r2SCAN meta-GGA predicts that BaCaHfZrO6 (I-4) (remark: doubtful: the cell and its end members may not have kept one structure) has a BaCaZr2O6–BaCaHf2O6 mixing energy (I-42m endmembers as reference) of 0.198 meV/atom.